The recoil ejection of HfBr from the surface of hydroxylated monoclinic HfO2(001), with 7.6 bridging OH per nm², then modified (OH replaced by Br: 5.7 per nm²) (single trajectory, E_recoil = 15.82 eV, HfBr with its bridging ligands kicked collectively along the outward normal, 4 Hf–O + 1 Hf–Br + 1 Br–Hf bonds to the surface, Hf depth 2.67 Å below the top atom, cell area 1.06 nm², 0 K, leaving fragment = kicked atoms + ligands still attached − any lost) was studied in r²SCAN molecular dynamics (remark: may be off, as the trajectory didn't conserve energy well), where its kinetic energy of the leaving fragment in the normal direction, t = 16.3 fs equals 13.89 eV, its kinetic energy of the leaving fragment in the normal direction, t = 31.3 fs equals 11.06 eV, its kinetic energy of the leaving fragment in the normal direction, t = 50.8 fs equals 8.15 eV, its kinetic energy of the leaving fragment in the normal direction, t = 71.8 fs equals 5.96 eV, its kinetic energy of the leaving fragment in the normal direction, t = 98.8 fs equals 4.12 eV and its kinetic energy of the leaving fragment in the normal direction, t = 128.8 fs equals 2.83 eV.
Within r²SCAN+rVV10, a neutral Sb atom on N's site in H-covered AlN(0001)-2×2 with N adatoms (simulation cell of area 1.00 nm²) (remark: includes a rearrangement of the surface; its k-points omit Γ, so the gap may be too wide) is found to have a highest occupied level of the slab (with Sb in an adatom's place, relative to vacuum) of -5.53 eV, a lowest unoccupied level of the slab (with Sb in an adatom's place, relative to vacuum) of -2.32 eV, a HOMO energy of the slab with Sb in the second atomic layer vs. vacuum of -5.60 eV and a slab LUMO energy with Sb in the second atomic layer, vacuum-referenced of -3.05 eV.
SiMe4 adsorbed on bare InP(110) (molecularly adsorbed at 0.68 per nm²) was studied in r²SCAN+rVV10 (remark: this method missed its lab check), where its adsorption energy, defined as E(adsorbate/surface) − E(surface) − E(free adsorbate) equals -0.55 eV.
Within LAK on r²SCAN geometries, a Zn atom (bonded to 4 O; 2.65 Å from the defect) at interstitial H (charge +1; as a hydroxyl; nearest metals Zn at 2.4 Å, Zn at 2.4 Å, Zn at 2.6 Å, Ga at 2.8 Å and Zn at 2.8 Å) in amorphous indium gallium zinc oxide with an atomic ratio of In:Ga:Zn = 1:3:6 (remark: such values missed their lab check; a learned potential made the glass; includes a lasting rearrangement of the glass) is found to have a ⁶⁷Zn quadrupolar coupling constant C_Q of -18.4 MHz.
Within PBEsol ΔSCF on r²SCAN+rVV10 geometries, an F atom (bonded to C, and to Mg of the surface; F-C 1.44 Å, F-surface Mg 2.22 Å; one of 2 alike) of intact adsorbed hexafluorobutadiene on pristine MgO (100) facet (at a coverage of 0.71/nm²) (remark: not checked against measurements; at best metastable, as a reacted form is lower) is found to have a F 1s core-level shift vs. gas-phase C4F6 (F bonded to C, F–C bond length 1.31 Å) of -3.72 eV.
Within r2SCAN meta-GGA, Li on Al's site next to a vacancy of N in wurtzite AlN in P63mc (charge -1, atom: Li with 3 N at 1.97 to 1.99 Å, part of the defect) (remark: the vacancy's electrons may be shared out unevenly) is found to have a Li Bader charge q (ground state) of 0.83 e.
GaAs (F-43m) with Ca replacing 1.56% of the Ga atoms (3.4×10²⁰ cm⁻³) (periodically repeated neutral dopants, lattice constants fixed at the undoped r2SCAN values, no SOC) was studied in TASK on r²SCAN geometries (remark: not checked against measurements), where its height of the valence-band maximum (VBM) above the Fermi energy equals 0.112 eV and its depth of the Fermi level below the CBM equals 1.632 eV.
An O atom (bonded to 2 In and 1 Ga; 3.21 Å from the defect) at an O vacancy (charge 0; the missing O was bonded to 4 In; nearest metals In at 1.8 Å, In at 2.1 Å, In at 2.3 Å, In at 2.7 Å and Ga at 3.7 Å) in In-Ga-O in the amorphous phase (In:Ga at. ratio 2:1) was studied in r2SCAN meta-GGA (remark: not checked against measurements; a learned potential made the glass; with the core hole its sign may differ), where its initial-state O 1s core-level shift (CLS) from the mean O binding energy in the defect-free film equals -0.10 eV and its initial-state contribution to the O 1s binding energy shift, referenced to the same atom with no defect present equals 0.03 eV.
the gas-phase dissociative ionization e⁻ + P(OH)(OiPr)2 → P(OiPr)2⁺ + OH + 2 e⁻ was studied in ωB97M-V//ωB97X-D3(BJ) (remark: not checked against measurements), where its thermodynamic energy threshold E_thr at 0 K equals 10.42 eV.
polar orthorhombic (Pca21) Hf0.5Zr0.5O2 with uncompensated vacancies on 3.12% of the O sites (clamped to the polar phase's (111) plane at 0% biaxial strain, in its own lowest orientation, one quasi-random Hf16Zr16O62 cell) was studied in DFT-LDA (remark: not checked against measurements), where its total energy relative to the ferroelectric orthorhombic (Pca2_1) film equals 0.0 meV per formula unit.
bulk GaP (F-43m) in which Zn substitutes for 6.25% of the Ga (N_Zn = 1.5×10²¹ cm⁻³) (periodically repeated neutral dopants, lattice constants fixed at the undoped r2SCAN values, no SOC) was studied in LAK on r²SCAN geometries (remark: not checked against measurements), where its calculated undoped host band gap equals 2.241 eV.
Within r2SCAN meta-GGA, Al_Si substitutional defect at a 30° Shockley partial with C core in SiC in F-43m (Burgers vector 1/6⟨112⟩, line along ⟨110⟩, glide plane (111), core structure: glide set, with its core atoms paired along the line, one defect per 12.3 Å of line) is found to have a nearest-neighbour distance of Al in the bulk, charge state -1 of 1.97 Å and a Löwdin charge of Al in the bulk, charge state -1 of 0.82 e.
Within ωB97M-V//ωB97X-D3(BJ), gaseous FeCpEt(CO)2 (name: dicarbonyl(cyclopentadienyl)(ethyl)iron) (remark: not checked against measurements; the double hybrid and the other functionals disagree) is found to have an adiabatic EA of 0.26 eV.
Within RPBE//rev-vdW-DF2, the reaction Si3H8* → SiH3SiHSiH3* + H* on Ni/Si-terminated NiSi(111) precovered with 2.6 PF3 per nm² (1.16 nm² cell) is found to have a reverse barrier height, Eb,rev, from products at infinite separation on the surface of 1.60 eV.
Within r²SCAN molecular dynamics, one impact of a neutral 15 eV Ar atom on clean Ge(100)-p(2×2) with buckled dimers (polar angle 0°, aim offset 0.1 Å from the middle of the largest open gap between the top atoms, incoming line 1.88 Å from Ge (1.6 Å below top) and 0.26 Å from Ge (3.0 Å below top), 0 K substrate, depths below the host's highest atom, negative above it) (remark: one trajectory, not a mean) is found to have a change in potential energy ΔU at t = 1.3 fs of -0.03 eV, a change in potential energy ΔU at t = 8.9 fs of 0.00 eV, a change in potential energy ΔU at t = 16.6 fs of 0.18 eV, a change in potential energy ΔU at t = 24.3 fs of 0.90 eV, a change in potential energy ΔU at t = 32.4 fs of 3.18 eV and a change in potential energy ΔU at t = 41.9 fs of 8.30 eV.
the reaction Sc(acac)3(g) + SiH3Cl(g) → ScSi(s) + 9/4 CH3C(O)CHCCH2(g) + 15/4 CO(g) + 19/4 H2(g) + HCl(g) (acac: acetylacetonate) was studied in optB88-vdW//rev-vdW-DF2 (remark: this method missed its lab check, putting depositions too far uphill), where its electronic contribution to the reaction energy equals 15.49 eV, its ΔG_rxn (200 °C, each gas at 1 bar) equals 7.26 eV, its ΔG_rxn (300 °C, each gas at 1 bar) equals 5.82 eV and its ΔG_rxn (400 °C, each gas at 1 bar) equals 4.37 eV.
MgCp2 adsorbed on bare anatase TiO2(101) (molecularly adsorbed at 0.86 per nm²) was studied in r²SCAN+rVV10 (remark: not checked against measurements; partly dissociated, with a bond stretched by over 18%), where its adsorption energy, defined as E(adsorbate/surface) − E(surface) − E(free adsorbate) equals -1.45 eV.
Within HSE06 on r²SCAN geometries, the recoil ejection of SiF from the surface of hydrogen-terminated silicon (110) surface (one H per topmost atom) after replacing 7.2 hydrogen atoms per square nanometer with fluorine (T = 0 K, supercell area 1.25 nm², outward normal recoil of the whole SiF species, with its Si atom 1.33 Å deeper than the topmost atom and 3 Si–Si bonds to the surface) (remark: the same calculation in r2SCAN missed its lab check on differences between elements' cohesive energies) is found to have an energy required to fully detach neutral SiF without re-optimisation of either fragment of 6.48 eV.
Ta(CH3O)3(NH2)* + CH3OH* formation from Ta(CH3OH)(CH3O)3(NH2)* on the (10-11) plane of ε-TaN with a terminating N layer was studied in RPBE//rev-vdW-DF2 (remark: this method puts whole depositions too far uphill), where its reaction energy relative to isolated adsorbed species, without coadsorbate interactions equals -0.97 eV.
An O atom (bonded to 4 Zn; 3.22 Å from the defect) at an O vacancy (charge 0; the missing O was bonded to 4 Zn; nearest metals Zn at 1.3 Å, Zn at 1.7 Å, Zn at 1.8 Å, Zn at 2.9 Å and Zn at 3.5 Å) in amorphous Ga-Zn oxide (Ga:Zn = 1:5) was studied in r2SCAN meta-GGA (remark: not checked against measurements; a learned potential made the glass; with the core hole its sign may differ), where its initial-state O 1s core-level shift (CLS) from the mean O binding energy in the defect-free film equals -0.28 eV and its initial-state contribution to the O 1s binding energy shift, referenced to the same atom with no defect present equals -0.20 eV.
The Li_Zn-W_In associate in indium gallium zinc oxide (InGaZnO4) in P2/m (Ga and Zn ordered in rows, charge +1, spin 1/2, on the In site with 6 O at a mean 2.19 Å, about C1 symmetry, nucleus: Ga with 5 O at 1.84 to 2.11 Å, 3.6 Å from the atom with the most spin) was studied in r²SCAN on HSE06 geometries (remark: sensitive to the k-mesh), where its nuclear quadrupole coupling constant (NQCC) of gallium-69 equals 23.7 MHz and its Voronoi spin population of the atom equals 0.003 electrons.
A P_O center in β-Ga2O3 (O site, CN = 4 (Ga), d_avg = 2.01 Å, M = 0 μB (q = +5), 1 μB (q = +4)) was studied in HISS (remark: it has rearranged away from the named sites; the same atoms are lower as another defect; one charge is never the lowest (negative U); an unsure charge correction; the host also self-traps holes; such values missed their lab check), where its vertical PL energy, valence band hole captured by the defect at q = +4 equals 0.93 eV.
A Si_Zn center in sphalerite ZnTe (zero net charge, vacancy-interstitial-type complex with silicon off-center, concentration 1x10^20 cm^-3) was studied in r²SCAN + T-matrix and Boltzmann transport (remark: this method missed its lab check), where its LTC at 300 K with the defect modelled solely by its mass difference ΔM equals 17.3 W m-1 K-1 and its lattice thermal conductivity κL at 300 K including only the force-constant perturbation of the defect equals 10.2 W m-1 K-1.
W in Pm-3n (A15 structure, in shear on (001) along [110], other stresses relaxed) was studied in r2SCAN meta-GGA (remark: past the first instability in r2SCAN), where its d(W–W) (most elongated W–W bond, shear strain γ = 28%) equals 3.117 Å.
Ga diffusion in bulk fcc Rh was studied in RPBE (remark: the same calculation in r2SCAN missed its lab check), where its migration barrier of the Ga_Rh–V_Rh complex equals 1.54 eV.
the aqueous cleavage of the Si-N bond of SiF3-N(SiH3)2 (a cluster model of silicon nitride) by F⁻ (6 further explicit waters, etchant at 1 mol/L, associative path) was studied in PBE0-D3(BJ)/SMD//B3LYP-D4 (remark: this method missed its lab check), where its Gibbs free energy change at 25 °C on going from the separated reactants to transition state 4 (breaking of the Si-N bond) equals -23.5 kJ mol⁻¹ and its Gibbs energy ΔG of the post-reactive complex relative to the reactants at infinite separation (25 °C) equals -54.6 kJ mol⁻¹.
I abstraction by adsorbed Al(N(CH3)2)2 from CuI* on Al/Cu-terminated η2-CuAl(001) (lattice axes ordered b < c < a), forming Al(N(CH3)2)2I* and Cu* was studied in RPBE//rev-vdW-DF2, where its transition-state energy relative to the separately adsorbed reactants equals 0.85 eV.
An Ag_i center in wurtzite GaN (charge +2, spin 1/2, about Cs symmetry, nucleus: N with 4 Ga at 1.94 to 1.95 Å, 2.76 Å from the atom with the most spin) was studied in DD-PBE0 on HSE06 geometries, where its ¹⁴N isotropic hyperfine coupling constant equals 6.77 MHz, its nitrogen-14 anisotropic hyperfine parameter (A∥ − a)/2 equals 3.29 MHz, its ¹⁴N nuclear quadrupole coupling constant equals 0.25 MHz and its Voronoi spin population of the atom equals 0.060 electrons.
Within rev-vdW-DF2, the band of the symmetric C-H stretch of CH3 bonded to three Ru (one mode per cell) at the reacting site after the step OMe* → O* + CH3* (earlier: OMe is adsorbed alone) on pristine Ru(0001) slab (simulation cell of 1.0 nm²) (remark: such values missed their lab check in r2SCAN+rVV10; the product may have lower forms) is found to have a harm. freq. of 2702 cm-1.
the gas-phase dissociative ionization e⁻ + AsMe2(tBu) → AsMe2⁺ + tBu + 2 e⁻ was studied in PBE0-D3(BJ)//ωB97X-D3(BJ) (remark: not checked against measurements), where its thermodynamic energy threshold E_thr at 0 K equals 10.16 eV.
An O atom (bonded to 1 Ga and 2 Zn; 2.85 Å from the defect) at interstitial H (charge -1; as a hydroxyl; nearest metals Ga at 2.3 Å, Zn at 2.4 Å, Ga at 2.6 Å, Ga at 2.7 Å and Zn at 2.8 Å) in Ga-Zn-O in the amorphous phase (Ga:Zn at. ratio 1:2) was studied in r2SCAN meta-GGA (remark: such values missed their lab check; a learned potential made the glass; it may ionize in a larger cell; metals trap two of the electrons, and in HSE06 such forms are almost never as stable as charge +1), where its ¹⁷O quadrupolar coupling constant C_Q equals 4.52 MHz and its EFG asymmetry parameter η equals 0.77.
substitutional P on an Ni site at the coincidence interface between Pnma NiSi(010) and Ta-terminated WC-type TaN(0001) (solute coverage 1 atom per 1.42 nm², 5:19 coincidence cell, 7.4° rotation, TaN strained 3.5% and -3%) was studied in r2SCAN meta-GGA (remark: not checked against measurements; an idealized interface, with no sites tried inside the TaN; the host has moments that may be an artifact; the conductor would break within itself first), where its segregation energy at the TaN fracture surface relative to substitutional solute in bulk NiSi (negative if favourable) equals -4.70 eV.